Simulation summary

tin(II) oxide (SnO) (Pca21) was studied in LDA (remark: doubtful: it includes the strain energy of another functional's geometry), where its formation enthalpy equals -1.4 eV per atom. As measured, SnO (P4/nmm) has a formation enthalpy of -67.7 kcal/mol (291 K). Within r2SCAN-L, Ag4Cu2Ni3 (Cm) (remark: doubtful: it includes the strain energy of another functional's geometry) is found to have a formation enthalpy of 0.1 eV per atom. Within r²SCAN, Sr3Zn2Sn2 (Immm) is found to have a formation enthalpy of -0.6 eV per atom. Sc5SnTe5 (C2/m) was studied in MACE-MPA-0 (machine-learned potential), where its formation enthalpy equals -1.1 eV per atom. Within LDA, MnIr4 (I4/m) (remark: not the ground state; doubtful: it includes the strain energy of another functional's geometry) is found to have a formation enthalpy of 0.0 eV per atom. Mg2CdZnO4 (I-42m) was studied in LDA (remark: doubtful: it includes the strain energy of another functional's geometry), where its formation enthalpy equals -2.0 eV per atom. HfZrMo2Si2 (Pmn21) was studied in SevenNet-l3i5 (machine-learned potential), where its formation enthalpy equals -0.7 eV per atom. Within r2SCAN-L, Rh4Pt5 (I4/mmm) (remark: doubtful: it includes the strain energy of another functional's geometry) is found to have a formation enthalpy of 0.0 eV per atom. Within HSE06, InGaAl4P2As4 (C2/m) (remark: doubtful: it includes the strain energy of another functional's geometry) is found to have a formation enthalpy of -0.2 eV per atom. MgEr2 (I4/mmm) was studied in PBEsol, where its formation enthalpy equals -0.1 eV per atom. MgY3Ir2 (P4/mmm) was studied in LDA (remark: doubtful: it includes the strain energy of another functional's geometry), where its formation enthalpy equals -0.6 eV per atom. Within rVV10, HgZnSTe (P2) is found to have a formation enthalpy of -0.3 eV per atom. Co3AgCu2 (P3m1) was studied in HSE06 (remark: doubtful: it includes the strain energy of another functional's geometry), where its formation enthalpy equals 0.1 eV per atom. Within SevenNet-0 (machine-learned potential), Sc4GeO8 (C2/m) is found to have a formation enthalpy of -3.1 eV per atom. Within r2SCAN+D3(BJ), TaWS3Te (Cm) is found to have a formation enthalpy of -0.9 eV per atom. Within MACE-MPA-0 (machine-learned potential), TaTi2Fe (Ama2) (remark: doubtful: it relaxed to a cell whose proportions differ from the given one's by over 8%) is found to have a formation enthalpy of -0.1 eV per atom. Zr2Mo3Si4 (P21/c) was studied in OFR2 (remark: doubtful: it includes the strain energy of another functional's geometry), where its formation enthalpy equals -0.7 eV per atom. Within HSE06, Mo2WPt6Ni3 (Cmmm) is found to have a formation enthalpy of -0.2 eV per atom. Sr4Cu4Sc3AlN4 (I4mm) was studied in SOGGA11 (remark: doubtful: it includes the strain energy of another functional's geometry), where its formation enthalpy equals -0.3 eV per atom. Within PBEsol, Ba4Mg4Al3Ga (I4mm) is found to have a formation enthalpy of -0.2 eV per atom. SrCaRuH6 (F-43m) was studied in LDA, where its formation enthalpy equals -0.7 eV per atom. BiInS3 (Pnma) was studied in WC (remark: doubtful: it includes the strain energy of another functional's geometry), where its formation enthalpy equals -0.5 eV per atom. Within GAM, Cd4ZnO5 (R3m) (remark: doubtful: it includes the strain energy of another functional's geometry) is found to have a formation enthalpy of -0.9 eV per atom. Mg2Hg2PbGe3As8 (C2) was studied in LDA (remark: doubtful: it includes the strain energy of another functional's geometry), where its formation enthalpy equals -0.1 eV per atom.